Calculated properties

DFT (PBEsol) gives Nb2IrB2 in Cmmm, No. 65 a density ρ of 11.27 g cm⁻³, a formation energy with respect to competing phases of 65 meV atom⁻¹ and a DOS at the Fermi level of 0.46 per eV per atom.